Computed values

Compound; Case; Theory; Remark; Molecular adsorption energy (negative if bound) [eV]
non-crystalline Al2O3 with 7.2 surface OH groups per square nanometer; "MoF6 adsorbed on a full inhibitor layer of butylphosphonic acid (bound by BuPO3H2 + OH* → PC4H10O3* + H2O; 5.4 per nm²), 1.11 nm² supercell"; r²SCAN+rVV10; "not checked against measurements; one patch of a glass that a learned potential made; the reference layer relaxed to a lower form; the slab has a lower form"; -0.39
bare W(110); "MoCl5 adsorbed on a full inhibitor layer of diethyl disulfide (bound by Et2S2 → 2 C2H5S*; 2.7 per nm²), less one molecule per cell,, 1.48 nm² cell"; r²SCAN+rVV10; "not checked against measurements; the inhibitors move aside, over an unknown barrier"; -6.82
non-crystalline SiO2 with 4.1 surface OH groups per square nanometer; "tetrakis(dimethylamido)hafnium adsorbed on a full inhibitor layer of benzotriazole (bound by benzotriazole + OH* → C6H4N3* + H2O; 2.1 per nm²), less one molecule per cell,, 1.45 nm² supercell"; rev-vdW-DF2//r²SCAN+rVV10; "not checked against measurements; one patch of a glass that a learned potential made; the reference layer relaxed to a lower form; the slab has a lower form"; -0.74
bare Ru(0001); "tetrakis(dimethylamido)hafnium adsorbed on a full inhibitor layer of hexafluoroacetylacetone (enol) (bound by Hhfac → C5HO2F6* + ½ H2; 2.5 per nm²), less one molecule per cell,, 1.57 nm² cell"; optB88-vdW//r²SCAN+rVV10; not checked against measurements; -1.70
non-crystalline HfO2 with 6.7 surface OH groups per square nanometer; "HfI4 adsorbed on a full inhibitor layer of trimethoxy(propyl)silane (bound by Si(nPr)(OMe)3 + H* → SiC5H13O2* + CH4O; 2.5 per nm²), 1.19 nm² supercell"; HSE06-D3(BJ)//r²SCAN+rVV10; "not checked against measurements; one patch of a glass that a learned potential made"; -0.78
amorphous Si3N4, surface groups: 4.3 NH2/nm² + 4.3 NH/nm²; GeCl4 adsorbed, 1.16 nm² supercell; optB88-vdW//r²SCAN+rVV10; "not checked against measurements; includes a surface proton's move; one patch of a glass that a learned potential made; the slab has a lower form"; -1.20
clean Mo(110) surface; "MoCl5 adsorbed on a full inhibitor layer of phenol (bound by phenol → C6H5O* + ½ H2; 2.6 per nm²), 1.54 nm² supercell"; rev-vdW-DF2//r²SCAN+rVV10; "not checked against measurements; the adsorbed precursor is ionized, so this holds only at about one per cell"; -1.24
clean (100) surface of TiN; "WF6 adsorbed on a full inhibitor layer of acetic acid (bound by AcOH → C2H3O2* + ½ H2; 5.6 per nm²), less one molecule per cell,, 1.78 nm² supercell"; r²SCAN+rVV10; not checked against measurements; -2.56